{"compound": "Y2AsPO8", "space_group": "#119", "method": "PET-OMAD-S (machine-learned potential)", "shear sound speed (polycrystalline) [km s⁻¹]": 3.598, "Debye temperature (elastic) [K]": 515.2}
{"compound": "MgPb3Se4", "space_group": "#221", "method": "DFT (PBEsol)", "shear sound speed (polycrystalline) [km s⁻¹]": 2.045, "Debye temperature (elastic) [K]": 226.1}
{"compound": "CaMg3S4", "space_group": "Pm-3m", "method": "PET-OMAD-S (machine-learned potential)", "shear sound speed (polycrystalline) [km s⁻¹]": 4.281, "Debye temperature (elastic) [K]": 531.3}
{"compound": "Mg4SnSi", "space_group": "P4/mmm", "method": "PET-OMAD-S (machine-learned potential)", "shear sound speed (polycrystalline) [km s⁻¹]": 3.163, "Debye temperature (elastic) [K]": 366.1, "experimental value": "Mg2Si0.5Sn0.5 (alloy, Fm-3m): Debye temperature = 262 K (polycrystal, calorimetric, Sb-doped; from T3 term counting one oscillator per formula unit, low-temperature heat capacity)"}
{"compound": "Al4PAs3", "space_group": "#160", "method": "DFT (PBEsol)", "shear sound speed (polycrystalline) [km s⁻¹]": 3.473, "Debye temperature (elastic) [K]": 409.0}
{"compound": "Zn4Te3O", "space_group": "#215", "method": "DFT (PBEsol)", "shear sound speed (polycrystalline) [km s⁻¹]": 1.744, "Debye temperature (elastic) [K]": 205.6}
{"compound": "Na2In2Se3S", "space_group": "#8", "method": "PET-OMAD-S (machine-learned potential)", "shear sound speed (polycrystalline) [km s⁻¹]": 2.237, "Debye temperature (elastic) [K]": 260.0}
{"compound": "Y2ZnCu", "space_group": "#225", "method": "DFT (PBEsol)", "shear sound speed (polycrystalline) [km s⁻¹]": 2.378, "Debye temperature (elastic) [K]": 286.6}
{"compound": "SrPb3Te4", "space_group": "#221", "method": "DFT (PBE)", "shear sound speed (polycrystalline) [km s⁻¹]": 1.724, "Debye temperature (elastic) [K]": 172.9}
{"compound": "Sc4Ni3PdSb4", "space_group": "#215", "method": "PET-OMAD-S (machine-learned potential)", "shear sound speed (polycrystalline) [km s⁻¹]": 2.869, "Debye temperature (elastic) [K]": 356.4}
{"compound": "SrSn3Te4", "space_group": "#221", "method": "PET-OMAD-S (machine-learned potential)", "shear sound speed (polycrystalline) [km s⁻¹]": 1.871, "Debye temperature (elastic) [K]": 194.5}
{"compound": "Lu2HfB6", "space_group": "#166", "method": "PET-OMAD-S (machine-learned potential)", "shear sound speed (polycrystalline) [km s⁻¹]": 4.096, "Debye temperature (elastic) [K]": 616.6}
{"compound": "MgZnSe2", "space_group": "#156", "system": "(0001)-plane biaxial strain: -1.5%", "method": "DFT (PBEsol)", "shear sound speed (polycrystalline) [km s⁻¹]": 2.084, "Debye temperature (elastic) [K]": 242.9}
{"compound": "TaPd2", "space_group": "#71", "method": "DFT (PBEsol)", "shear sound speed (polycrystalline) [km s⁻¹]": 2.468, "Debye temperature (elastic) [K]": 332.3}
{"compound": "TaNbIr6", "space_group": "#225", "method": "PET-OMAD-S (machine-learned potential)", "shear sound speed (polycrystalline) [km s⁻¹]": 3.129, "Debye temperature (elastic) [K]": 422.3}
{"compound": "GaAlSb2", "space_group": "P-4m2", "method": "DFT (PBEsol)", "shear sound speed (polycrystalline) [km s⁻¹]": 2.485, "Debye temperature (elastic) [K]": 267.8}
{"compound": "cooperite (PtS)", "system": "(001)-plane biaxial strain: -1%", "method": "DFT (PBEsol)", "shear sound speed (polycrystalline) [km s⁻¹]": 1.792, "Debye temperature (elastic) [K]": 230.2}
{"compound": "InCl", "space_group": "Cmcm", "method": "DFT (PBEsol)", "shear sound speed (polycrystalline) [km s⁻¹]": 1.362, "Debye temperature (elastic) [K]": 150.6}
{"compound": "NaInO2", "space_group": "#166", "system": "-1.5% uniaxial strain parallel to [0001]", "method": "DFT (PBEsol)", "shear sound speed (polycrystalline) [km s⁻¹]": 3.271, "Debye temperature (elastic) [K]": 468.7}
{"compound": "CuAu-ordered GaAlAs2", "system": "-1.2% uniaxial strain parallel to [001]", "method": "DFT (PBEsol)", "shear sound speed (polycrystalline) [km s⁻¹]": 3.021, "Debye temperature (elastic) [K]": 353.2}
{"compound": "KAg3Cl4", "space_group": "#221", "method": "DFT (PBE)", "shear sound speed (polycrystalline) [km s⁻¹]": 1.485, "Debye temperature (elastic) [K]": 173.0}
{"compound": "K2Mg2SbP", "space_group": "#74", "method": "DFT (LDA)", "shear sound speed (polycrystalline) [km s⁻¹]": 2.479, "Debye temperature (elastic) [K]": 274.0}
{"compound": "TiCuAl", "space_group": "#107", "method": "DFT (LDA)", "shear sound speed (polycrystalline) [km s⁻¹]": 3.546, "Debye temperature (elastic) [K]": 492.8}
{"compound": "GaAlN2", "space_group": "#160", "method": "DFT (PBEsol)", "shear sound speed (polycrystalline) [km s⁻¹]": 4.859, "Debye temperature (elastic) [K]": 724.8}